| compound | space group | theory | plasma frequency [eV] | root mean square (RMS) electron velocity on the Fermi surface [×10⁵ m/s] | resistivity–mean free path product (ρλ) [×10⁻¹⁶ Ω m²] | smallest intraband plasma frequency [eV] | Drude plasma energy (maximum over directions) [eV] | product of resistivity and electron mean free path along the most favourable axis [×10⁻¹⁶ Ω m²] |
|---|---|---|---|---|---|---|---|---|
| InPd6Ba2Sb | No. 166 | DFT-r2SCAN | 1.30 | 2.71 | 107 | 0.98 | 1.44 | 95.2 |
| Al2Zn2MgBa | No. 164 | DFT-r2SCAN | 4.35 | 6.12 | 16.9 | 3.75 | 4.62 | 15.6 |